DFT results

Compound	System	Theory	Remark	Secant permittivity along the film normal between ±1 MV/cm	out-of-plane ΔP at 1 MV/cm [μC/cm²]	Dielectric energy storage density under a field of 1 MV/cm perpendicular to the film [J/cm³]
MgO (halite structure)	(111) film at -2% biaxial strain, space group R-3m, pseudocubic axes a ≤ b ≤ c, single domain at 0 K and fixed strain	r²SCAN+rVV10 with PBEsol's Born charges and ε∞	not checked against measurements; r2SCAN+rVV10 misses the rise in permittivity seen in real (Be,Mg)O films	8.65	0.68	0.34
TiO2 with a rutile-type crystal structure	(001) film at -3% biaxial strain, space group P42/mnm, the ideal rutile cell's axes a ≤ b, single domain at 0 K and fixed strain	r²SCAN+rVV10 with PBEsol's Born charges and ε∞	this method missed its lab check; undoped rutile TiO2 comes out much too soft	215	18.96	8.99